{"formula": "Al₃InGe₄O₁₄", "sg": "#166", "xc": "HSE06 hybrid DFT", "theoretical energy gap [eV]": 4.03}
{"formula": "Sr₃Au₂Sn", "sg": "#123", "case": "(1 1 0) facet, 5.4 Å film", "xc": "HSE06 hybrid DFT", "theoretical energy gap [eV]": 0.00}
{"formula": "PbGeO4", "sg": "Pnc2", "xc": "r2SCAN meta-GGA", "theoretical energy gap [eV]": 0.49}
{"formula": "Hf2ZrN2", "sg": "R3m", "xc": "HSE06 hybrid DFT", "theoretical energy gap [eV]": 0.00}
{"formula": "Pb₂AlBiO₆", "sg": "#225", "xc": "HSE06 hybrid DFT", "remark": "doubtful: two programs disagree under PBEsol", "theoretical energy gap [eV]": 1.53}
{"formula": "HfSTe", "sg": "#11", "case": "ultrathin sheet, 1 layer", "xc": "rev-vdW-DF2", "theoretical energy gap [eV]": 0.00}
{"formula": "InGaAl2N4", "sg": "C2/m", "xc": "HISS", "theoretical energy gap [eV]": 4.06}
{"formula": "Ti₃PdAl₂", "sg": "#65", "case": "(1 0 0) facet, 7.6 Å film", "xc": "HSE06 hybrid DFT", "theoretical energy gap [eV]": 0.00}
{"formula": "ZrTiV₂Mo₄N₈", "sg": "#12", "xc": "vdW-DF3-opt1", "theoretical energy gap [eV]": 0.00}
{"formula": "FeCoHfSi₂", "sg": "#119", "case": "(1 0 0) facet, 5.6 Å film", "xc": "HISS", "theoretical energy gap [eV]": 0.00}
{"formula": "CaO₂", "sg": "#33", "xc": "r2SCAN meta-GGA", "theoretical energy gap [eV]": 4.08}
{"formula": "Ca₃Mg₂Al", "sg": "#123", "case": "(1 1 0) facet, 5.4 Å film", "xc": "HSE06 hybrid DFT", "theoretical energy gap [eV]": 0.00}